Computed values

Crystal; System; Functional; Remark; Result
amorphous In-Ga-Zn-O (In:Ga:Zn = 5:1:3); "In atom (bonded to 6 O; 2.72 Å from the defect) at interstitial H (charge -1; as H on metal; nearest metals In at 1.8 Å, Zn at 1.9 Å, In at 2.7 Å, Zn at 2.8 Å and Zn at 3.6 Å)"; r²SCAN; "such values missed their lab check, which had only other elements; a learned potential made the glass; usually not the lowest form at this charge"; "nuclear quadrupole interaction constant C_Q(¹¹⁵In) -192 MHz; electric-field-gradient (EFG) asymmetry η 0.22"
amorphous InGaZnO4 (cooled at 3 K/ps); "O atom (bonded to 1 In, 1 Ga and 1 Zn; to 2 In, 1 Ga and 1 Zn without the defect; 3.58 Å from the defect) at an O vacancy (charge +2; the missing O was bonded to 1 In, 1 Ga and 1 Zn; nearest metals Zn at 2.3 Å, Zn at 2.8 Å, Ga at 3.0 Å, Ga at 3.0 Å and In at 3.2 Å)"; r²SCAN; "not checked against measurements; a learned potential made the glass; without the cell's charged background, about 0.2 eV higher per unit of positive charge; with the core hole its sign may differ"; "initial-state oxygen 1s core-electron binding energy minus its mean value in the film without defects 0.01 eV; initial-state contribution to the O 1s binding energy shift, referenced to the same atom with no defect present -0.37 eV"
amorphous silicon nitride with 20 at.% incorporated H (SiN:H, simulated as Si44N62H26); reaction Si-N + H2O → Si-OH + H-N of one molecule with one Si-N bond, product of attack at the Si of one SiN4 unit, on a typical 1.71 Å bond whose leaving N was shared by 3 Si at 111° and 131° to it; r²SCAN+rVV10; "the glass is a bond-switching model; other bonds change too; the attacked bond doesn't fully break"; "Bader charge on the attacked Si atom 3.10 e; leaving N Bader charge -2.06 e; Bader charge of the oxygen from the molecule -1.48 e; partial charge (Bader) on the transferred H 0.46 e"
polar orthorhombic (Pca21) ZrO2 with Ba on 3.12% of the cation sites and compensating vacancies on 1.56% of the O sites; (111) film at +2% biaxial strain, one quasi-random Zr31BaO63 cell, uniform polarization reversal with the polar and spacer layers swapping roles; r²SCAN+rVV10; "this method missed its lab check; real films switch at far lower fields"; "intrinsic switching field from the maximum slope of the energy path, forward 6.8 MV/cm; ideal coercive field from the steepest point of the switching energy profile, backward 6.8 MV/cm"